{"formula": "Al1 Au2 Sr2", "sg": "No. 43", "xc": "HSE06 hybrid DFT", "remark": "doubtful: it includes the strain energy of another functional's geometry", "formation energy [eV per atom]": -0.63}
{"formula": "Na3BrI2", "sg": "Immm", "case": "(010) surface, 9.4 Å film", "xc": "HSE06 hybrid DFT", "theoretical band gap [eV]": 4.56}
{"formula": "Cu1 Mg1 S2(112̄0) surface", "sg": "No. 156", "case": "5.7 Å thick", "xc": "MGGAC", "work function [eV]": 5.80}
{"formula": "yttrium(III) telluride(001) surface", "sg": "No. 70", "case": "12.9 Å thick", "xc": "r2SCAN meta-GGA", "electron affinity [eV]": 3.80}
{"formula": "Cu1 Y3(110) surface", "sg": "No. 123", "case": "12.2 Å thick", "xc": "r2SCAN meta-GGA", "surface energy [J/m²]": 1.01}
{"formula": "Al6 Cu1 Ni3", "sg": "No. 156", "case": "Ga_Al (site 1 of 6), 16.7% Ga-doped", "xc": "r2SCAN meta-GGA", "lattice constant a [Å]": 4.027, "lattice constant c [Å]": 9.802, "mean distance from the doped site to its 6 nearest neighbours [Å]": 2.444, "change in volume per atom [%]": 0.146}
{"formula": "Al1 Ca6 Zn1", "sg": "No. 139", "xc": "HSE06 hybrid DFT", "theoretical band gap [eV]": 0.00}
{"formula": "Ca2 Ni3 P4", "sg": "No. 115", "case": "v_Ni[0] (site 2 of 3), 36-atom supercell, referenced to the pure elements", "xc": "PET-OMat-S (machine-learned potential)", "formation energy [eV]": 1.19}
{"formula": "Al2 Ga1 In1 P3 Sb1", "sg": "No. 38", "xc": "r2SCAN meta-GGA", "volume [Å³ per atom]": 23.7}
{"formula": "P2 Ru2 Sr1", "sg": "No. 139", "xc": "DFT (PBEsol)", "density of states within about 0.4 eV of the Fermi level [states/eV per atom]": 0.344}
{"formula": "C5 Nb1 Ta4", "case": "thin film exposing the (001) face, around 9 angstroms thick, outermost tantalum swapped out for titanium", "xc": "HISS", "work function [eV]": 3.93}
{"formula": "Zr3MoRu2Si3", "sg": "Amm2", "xc": "r2SCAN meta-GGA", "density of states within about 0.4 eV of the Fermi level [states/eV per atom]": 0.342}